r2SCAN molecular dynamics run on bromine-modified monoclinic HfO2(-111) (formerly bare, O substituted by 2 Br, 3.1 per nm²), recoil ejection of HfBr from the surface, kick along the outward normal to the group HfBr as a whole with ligands that it shared with its neighbours, which has 4 Hf-O, 1 Hf-Br and 1 Br-Hf bonds to the surface and whose Hf lies 2.50 Å below the highest atom, 1.31 nm² cell at 0 K, one trajectory after a recoil of 27.44 eV, the departing fragment being the kicked atoms with any ligands that hung on them, less any that have broken away finished: force pulling the departing fragment back (at 275.31 fs) = 1.55 eV/Å